Q: What does r2SCAN+U give for CrTi2O5 (Pmma)?
A: The maximum on-site magnetic moment is 2.87 Bohr magnetons, the magnetization is 0.00 T and the energy change from FM to the most stable non-FM ordering is -186 meV per magnetic atom.

Q: What does r2SCAN+U give for TaVF7 (Cmcm)?
A: The maximum on-site magnetic moment is 2.05 Bohr magnetons, the magnetization is 0.00 T and the energy change from FM to the most stable non-FM ordering is -7 meV per magnetic atom.

Q: What does r2SCAN+U give for orthorhombic CoCrO(PO4) (Imma, no. 74)?
A: The maximum on-site magnetic moment is 2.62 Bohr magnetons, the magnetization is 0.00 T and the energy change from FM to the most stable non-FM ordering is -48 meV per magnetic atom.

Task: estimate the r2SCAN+rVV10 result for monoclinic BaGdCl5 (C2/c, no. 15) (remark: the magnetic order is undecided).
Answer: maximum on-site magnetic moment 6.96 Bohr magnetons, magnetization 0.46 T and energy change from FM to the most stable non-FM ordering 0.0 meV per magnetic atom